Crystal; Symmetry; System; Functional; Result
CuCdGaS3; Cm, monoclinic; -; r²SCAN; "lattice thermal conductivity κ_a at 300 K from r2SCAN BTE calculations 5.70 W/(m K); lattice thermal conductivity along the b axis at 300 K (BTE, r2SCAN) 7.25 W/(m K); r2SCAN BTE lattice thermal conductivity along c at 300 K 5.45 W/(m K); phonon mean-free-path at a normalised accumulated thermal conductivity of 0.5 at 300 K (Peierls–Boltzmann equation, r²SCAN) 121.7 nm; isotope-pure κ_ph at T = 300 K, averaged over directions (BTE, r2SCAN) 6.33 W/(m K); four-phonon (4ph) share of scattering among the phonons responsible for heat transport at 300 K from the Peierls–Boltzmann equation in r2SCAN 18.5 %"
Hf2TaB6; P6/mmm, hexagonal; (10-11) facet; r²SCAN; work function φ 3.7 eV